Calculated properties

* a-InGaZnO (In:Ga:Zn = 2:3:1), Ga atom (bonded to 6 O; 2.51 Å from the defect) at interstitial H (charge -1; as a hydroxyl; nearest metals Ga at 2.4 Å, Ga at 2.5 Å, In at 2.6 Å, Ga at 2.7 Å and In at 2.9 Å): r2SCAN (remark: such values missed their lab check; a learned potential made the glass; it may ionize in a larger cell; metals trap two of the electrons, and in HSE06 such forms are almost never as stable as charge +1) ⁷¹Ga quadrupole coupling constant (C_Q) 14.1 MHz, quadrupole asymmetry parameter η 0.71
* amorphous Ga-Zn oxide (Ga:Zn = 1:1), Ga atom (bonded to 4 O; 3.25 Å from the defect) at interstitial H (charge -1; as H on metal; nearest metals Zn at 1.6 Å, Zn at 1.7 Å, Ga at 2.8 Å, Ga at 3.3 Å and Zn at 3.4 Å): r2SCAN (remark: not checked against measurements; a learned potential made the glass; usually not the lowest form at this charge; includes a lasting rearrangement of the glass; without the cell's charged background, about 0.2 eV higher per unit of positive charge; with the core hole its sign may differ) Ga 1s binding energy shift in the initial-state approximation, relative to the Ga mean in the pristine film -0.38 eV, defect-induced initial-state shift in the Ga 1s binding energy of the same atom -0.17 eV
* reactant complex of the gas-phase abstraction Rh(C2H4)2(acac) + O → Rh(CH3C(O)CHC(CH2)O)(C2H4)2 + OH, triplet; acac: acetylacetonate: PW6B95-D3(BJ)//ωB97X-D3(BJ) (remark: not checked against measurements) enthalpy at 298 K with respect to the infinitely separated reactants -103.2 kJ mol⁻¹
* beta-gallium(III) oxide, Ga-site Na (NaGa), charge -2, at a 6-fold site of Ga, Cs symmetry, atom: the defect's Na, with 6 O as neighbours: RPBE at r2SCAN's lattice highest single-atom vibrational wavenumber in a 80-site cell with one k-point and all other atoms frozen 359 cm⁻¹
* TiN(111)/orthorhombic Hf0.5Zr0.5O2/TiN(111) stack with 5.6 additional O atoms per nm², O vacancy (3.9 Å into the orthorhombic Hf0.5Zr0.5O2 from the electrode's outer plane that the polarization points towards; nearest its centre are Hf at 1.9 Å, Zr at 2.0 Å and Hf at 2.1 Å) in a stack: PBEsol on r2SCAN geometries (remark: atoms' shifts narrowly missed their lab check; one small model of the interface; the oxide has a head-to-head domain wall) defect-induced O 1s core-level binding energy shift (initial-state approximation, single atom at 3.3 Å from the defect centre, lower-valued of 2 groups there) -0.09 eV, initial-state O 1s BE shift due to the defect for the atom with the higher of 2 distinct values 3.3 Å from its center 0.04 eV, change in initial-state O 1s binding energy caused by the defect at one atom 3.4 Å from its centre -0.02 eV, change in initial-state Hf 4f binding energy caused by the defect at one atom 3.6 Å from its centre -0.02 eV, change in initial-state O 1s binding energy caused by the defect at one atom 3.6 Å from its centre -0.21 eV
* CHCHCC(O)CH2CH2CC adsorbed on Ir(100): rev-vdW-DF2 shortest adsorbate-to-substrate C–Ir bond distance 1.96 angstrom, shortest adsorbate-to-substrate O–Ir bond distance 2.18 angstrom, d_max(C-C) within the adsorbate 1.54 angstrom, C–O bond length in the adsorbate 1.35 angstrom
* amorphous gallium-zinc oxide (5:1 Ga:Zn), Ga atom (bonded to 4 O; 3.05 Å from the defect) at interstitial H (charge -1; as a hydroxyl; nearest metals Zn at 2.5 Å, Ga at 2.5 Å, Zn at 2.6 Å, Ga at 2.8 Å and Ga at 3.0 Å): r2SCAN (remark: not checked against measurements; a learned potential made the glass; metals trap two of the electrons; without the cell's charged background, about 0.2 eV higher per unit of positive charge; with the core hole its sign may differ) Ga 1s binding energy shift in the initial-state approximation, relative to the Ga mean in the pristine film -0.21 eV, defect-induced initial-state shift in the Ga 1s binding energy of the same atom 0.06 eV
* model structure 2 for the SiO2-on-Si(001) system, O atom (bonded to 2 Si at 1.61 Å with an angle of 128°; 2.3 Å from the defect's centre; 0.1 Å into the amorphous SiO2 from the interface) at a regular Si-Si bond with added Cl (charge 0; spin moment 1 μB; 1.0 Å into the Si from the interface) in a stack: PBEsol ΔSCF on HSE06 geometries (remark: atoms' shifts narrowly missed their lab check; one small model of the interface; the mean of any spin-split line; the named bond stays whole, and another breaks) EB(O 1s, with defect) − EB(O 1s, same atom without defect) 0.16 eV
* o-hafnia (Pca2_1, orthorhombic), Hf-site Ti (TiHf), charge +2, spin 1, about C1 symmetry, nucleus: O with 1 Ti at 2.07 Å, 2 Hf at 2.14 to 2.31 Å and 1 O at 2.24 Å, 2.62 Å from the atom with the most spin: HSE06 (remark: a lower, rearranged state exists; the electron may be partly the host's own) p-orbital spin population in the atom's PAW sphere 0.450 electrons
* α-cristobalite SiO2(101) surface with 4.9 single silanol groups per nm², band of the La-O stretch of OH bonded to La (one mode per cell) at the reacting site before the step La-O-H* + HfCl4 → La-O-HfCl3* + HCl (earlier: LaCp3 binds at O-H and loses Cp as CpH, then H2O replaces the grafted group's Cp with OH, releasing CpH (twice)), supercell cross-section 1.6 nm²: r2SCAN+rVV10 (remark: other bonds also changed, which the equation doesn't show) average interatomic distance in the bonds that stretch 2.141 angstrom, Cartesian force constant of the bonded pair projected onto the bond axis 14.2 eV/Å²
* the reaction CHCHCCHCHCHCCH* → CHCCHCHCHCCH* + CH* on Rh(100): r2SCAN+rVV10//rev-vdW-DF2 (remark: not checked against measurements) reaction energy with each species adsorbed separately -0.63 eV
* amorphous In-Zn oxide (In:Zn = 1:1), Zn atom (bonded to 3 O; to 4 O without the defect; 1.85 Å from the defect) at an O vacancy with one H 2.3 Å away (charge -1; as H on metal; the missing O was bonded to 1 In and 3 Zn; the metals nearest to the vacant site are In at 1.5 Å, Zn at 1.7 Å, Zn at 1.9 Å, Zn at 2.4 Å and Zn at 3.4 Å): r2SCAN (remark: such values missed their lab check; a learned potential made the glass; it may ionize in a larger cell; metals trap two of the electrons, and in HSE06 such forms are almost never as stable as charge +1) ⁶⁷Zn NMR quadrupolar coupling parameter C_Q 22.0 MHz, quadrupole asymmetry parameter η 0.02